First-principles data

Crystal	Space group	Case	Theory	Energy relative to the unstrained cell [meV/atom]	Mean in-plane stress, positive in tension [GPa]
SnCdCu₂S₂Se₂	C2	+1.5% isotropic strain within the (001) plane	DFT-PBEsol	2.572	1.244
CdSiN₂	I4̄2d	+2.4% isotropic strain within the (001) plane	DFT (LDA)	8.790	5.007